When hexagonal V3Ir2Ga3 (P-62m) is calculated with r2SCAN, the mean Bader effective charge Q_B of V is 1.08 e, the mean Bader effective charge Q_B of Ir is -1.39 e and the mean Bader effective charge Q_B of Ga is -0.16 e.
When monoclinic Zr2CuGa2 (C2/m) is calculated with r2SCAN, the mean Bader effective charge Q_B of Zr is 1.40 e, the mean Bader effective charge Q_B of Cu is -0.78 e and the mean Bader effective charge Q_B of Ga is -1.00 e.
We ran r2SCAN on Nb4SnC2Te (P-6m2) and found that its mean Bader effective charge Q_B of Nb is 1.33 e, its mean Bader effective charge Q_B of Sn is -0.69 e, its mean Bader effective charge Q_B of C is -1.88 e and its mean Bader effective charge Q_B of Te is -0.87 e.
We ran r2SCAN on cubic HfFe4Zn (F-43m) and found that its mean Bader effective charge Q_B of Hf is 1.47 e, its mean Bader effective charge Q_B of Fe is -0.36 e and its mean Bader effective charge Q_B of Zn is -0.05 e.
When tetragonal TaAu2Zn (P4/mmm) is calculated with r2SCAN, the mean Bader effective charge Q_B of Ta is 1.17 e, the mean Bader effective charge Q_B of Au is -0.85 e and the mean Bader effective charge Q_B of Zn is 0.52 e.
When orthorhombic Rb4PbP2S8 (Ibam) is calculated with r²SCAN+rVV10, the mean Bader effective charge Q_B of Rb is 0.83 e, the mean Bader effective charge Q_B of Pb is 1.17 e, the mean Bader effective charge Q_B of P is 1.61 e and the mean Bader effective charge Q_B of S is -0.96 e.
When monoclinic AuAlBr5 (C2/c) is calculated with r²SCAN+rVV10, the mean Bader effective charge Q_B of Au is 0.47 e, the mean Bader effective charge Q_B of Al is 2.35 e and the mean Bader effective charge Q_B of Br is -0.56 e.
When tetragonal CaRhN (P4/mmm) is calculated with r2SCAN, the mean Bader effective charge Q_B of Ca is 1.46 e, the mean Bader effective charge Q_B of Rh is -0.13 e and the mean Bader effective charge Q_B of N is -1.33 e.
We ran r²SCAN+U on ZnCo2SbO6 (P1) and found that its mean Bader effective charge Q_B of Zn is 1.40 e, its mean Bader effective charge Q_B of Co is 1.50 e, its mean Bader effective charge Q_B of Sb is 3.01 e and its mean Bader effective charge Q_B of O is -1.23 e.
We ran r2SCAN on monoclinic Au4AlSn5 (C2/m) and found that its mean Bader effective charge Q_B of Au is -1.08 e, its mean Bader effective charge Q_B of Al is 1.86 e and its mean Bader effective charge Q_B of Sn is 0.49 e.
When orthorhombic Ag2Au3Zn6 (Cmmm) is calculated with r2SCAN, the mean Bader effective charge Q_B of Ag is -0.21 e, the mean Bader effective charge Q_B of Au is -0.58 e and the mean Bader effective charge Q_B of Zn is 0.36 e.
We ran r²SCAN+rVV10 on LaAgSb (P63/mmc) and found that its mean Bader effective charge Q_B of La is 1.54 e, its mean Bader effective charge Q_B of Ag is -0.52 e and its mean Bader effective charge Q_B of Sb is -1.02 e.
We ran r2SCAN on cubic Hf4Fe7Ge6 (Im-3m) and found that its mean Bader effective charge Q_B of Hf is 1.57 e, its mean Bader effective charge Q_B of Fe is -0.18 e and its mean Bader effective charge Q_B of Ge is -0.83 e.
When orthorhombic SrAgAsO4 (Imma) is calculated with r2SCAN, the mean Bader effective charge Q_B of Ag is 0.59 e, the mean Bader effective charge Q_B of Sr is 1.67 e, the mean Bader effective charge Q_B of As is 2.79 e and the mean Bader effective charge Q_B of O is -1.26 e.
We ran r2SCAN on rhombohedral Sc2MgPt4Ga (R-3m) and found that its mean Bader effective charge Q_B of Sc is 1.69 e, its mean Bader effective charge Q_B of Mg is 1.62 e, its mean Bader effective charge Q_B of Pt is -1.40 e and its mean Bader effective charge Q_B of Ga is 0.62 e.
When rhombohedral ScNi12B6 (R-3m) is calculated with r2SCAN, the mean Bader effective charge Q_B of Sc is 1.75 e, the mean Bader effective charge Q_B of Ni is -0.02 e and the mean Bader effective charge Q_B of B is -0.26 e.